{"compound": "LaMg (111)/Hf (0001) stack", "method": "r2SCAN+rVV10", "work of separation per unit area [J/m^2]": 2.35, "shortest interatomic distance across the interface [Å]": 3.11, "contact potential difference Φ(LaMg) − Φ(Hf) [eV]": -2.20}